HSE06 hybrid DFT gives substitutional zinc (Zn_Hf) near the interface in an amorphous HfO$_{2}$-on-InGaZn$_{4}$O$_{7}$ stack, both layers amorphous (at a depth of 1.0 Å in amorphous HfO$_{2}$ from interface 2, 7-fold coordinated by O) (remark: one site in one model; a metastable level; includes a wider rearrangement of the stack; involves a charge at which the stack's own anions bond to each other; this method missed its lab check) a thermodynamic charge-state transition energy (+1/0) measured from the valence band top of amorphous InGaZn$_{4}$O$_{7}$ of 1.36 eV, a (+1/0) charge transition level below the CBM of amorphous InGaZn$_{4}$O$_{7}$ of 1.12 eV, a thermodynamic charge-state transition energy (+1/0) measured from the valence band top of amorphous HfO$_{2}$ of 1.35 eV and a (+1/0) charge transition level below the CBM of amorphous HfO$_{2}$ of 4.21 eV.